Compound & Symmetry & Functional & Electronic DOS in a window of about ±0.2 eV centered on the Fermi energy [states/eV per atom] \\
\hline
trigonal B$_4$N$_2$PAs & P3m1 & r2SCAN & 0.049 \\